Computed values

Within r²SCAN+rVV10, trigonal Ge2V2Te5 (P3m1) (remark: doubtful) is found to have a density of states within about 0.4 eV of the Fermi level of 0.571 states/eV per atom and a spin polarisation near the Fermi level of 75.93 %.
Within DFT (PBE), LaMn2Ge2 (I4/mmm) (no spin) is found to have a density of states within about 0.4 eV of the Fermi level of 1.417 states/eV per atom.
Ru5Mo (P-3m1) (on the lattice of Ru5Co) was studied in revPBE, where its density of states within about 0.4 eV of the Fermi level equals 0.871 states/eV per atom.
monoclinic NbTi3O8 (C2/m) (uniaxial strain ∥ [100]: -1.2%) was studied in revPBE (remark: doubtful), where its density of states within about 0.4 eV of the Fermi level equals 0.364 states/eV per atom.
Within DFT (r2SCAN), tetragonal CaPdCoAs2 (P-4m2) is found to have a density of states within about 0.4 eV of the Fermi level of 0.463 states/eV per atom and a largest spin moment on one atom of 1.639 μB.
Co3NiSi8 (C2/m) (+1% uniaxial strain along [010], other dimensions held) was studied in DFT (LDA), where its density of states within about 0.4 eV of the Fermi level equals 0.289 states/eV per atom.
Within DFT (LDA), Cu2CdO4 (I41/amd) (on the lattice of Cu2ZnO4) is found to have a density of states within about 0.4 eV of the Fermi level of 0.454 states/eV per atom.
Within DFT (PBE), monoclinic SnCuO2 (Pm) is found to have a density of states within about 0.4 eV of the Fermi level of 0.382 states/eV per atom.
trigonal Sb3B5N8 (P3m1) (constrained to the Al3B5N8 lattice) was studied in DFT (r2SCAN), where its density of states within about 0.4 eV of the Fermi level equals 0.119 states/eV per atom.
tetragonal VW4Si10 (I4/mmm) was studied in DFT (PBE), where its density of states within about 0.4 eV of the Fermi level equals 0.214 states/eV per atom.
trigonal ordered TiS0.75Se0.25Te (P3m1) was studied in rev-vdW-DF2, where its density of states within about 0.4 eV of the Fermi level equals 0.442 states/eV per atom.
Within LAK, monoclinic Ta7WC6Si2 (Cm) is found to have a density of states within about 0.4 eV of the Fermi level of 0.339 states/eV per atom.
SnW2MoS8 (P3m1) (-3% uniaxial strain along [11-20], other dimensions held) was studied in r²SCAN+D3(BJ), where its density of states within about 0.4 eV of the Fermi level equals 0.057 states/eV per atom, its energy relative to the unstrained cell equals 12.93 meV/atom and its uniaxial stress, positive in tension equals -7.304 GPa.
monoclinic ordered WGe0.5Si1.5 (Pm) (uniaxial strain ∥ [001]: +3%) was studied in RPBE, where its density of states within about 0.4 eV of the Fermi level equals 0.163 states/eV per atom.
TaCo3 (R-3m) was studied in WC, where its density of states within about 0.4 eV of the Fermi level equals 1.056 states/eV per atom.
Within PW91, orthorhombic CoWP (Pnma) is found to have a density of states within about 0.4 eV of the Fermi level of 0.614 states/eV per atom.
trigonal TiWCN (P3) (P = 5 GPa) was studied in PW91, where its density of states within about 0.4 eV of the Fermi level equals 0.350 states/eV per atom.
Within MS2, tetragonal CuGe2Zn3O6 (P4mm) (P = 3 GPa) (remark: doubtful) is found to have a density of states within about 0.4 eV of the Fermi level of 0.144 states/eV per atom.
orthorhombic NaHg3O2 (Pmma) was studied in PBE+D3, where its density of states within about 0.4 eV of the Fermi level equals 0.391 states/eV per atom.
tetragonal CoNi4Si10 (I4/mmm) (uniaxial strain ∥ [100]: -3%) was studied in DFT (LDA), where its density of states within about 0.4 eV of the Fermi level equals 0.238 states/eV per atom.
trigonal Cd5MgSe6 (P-3m1) was studied in DFT (PBEsol) (remark: doubtful), where its density of states within about 0.4 eV of the Fermi level equals 0.134 states/eV per atom.
Within DFT (r2SCAN), trigonal Ta5W5N12 (P321) is found to have a density of states within about 0.4 eV of the Fermi level of 0.344 states/eV per atom.
Within r²SCAN+rVV10, TaSnPt2S8 (P2/m) (on the lattice of TaSnPt2Se8) is found to have a density of states within about 0.4 eV of the Fermi level of 0.479 states/eV per atom.
Experimentally, CuMnSb (cubic, F-43m) has an ordered moment of 3.9 μB (for Mn, 4.2 K). Within rSCAN, tetragonal CuMnSb (I-4m2) is found to have a density of states within about 0.4 eV of the Fermi level of 0.196 states/eV per atom and a largest spin moment on one atom of 4.145 μB.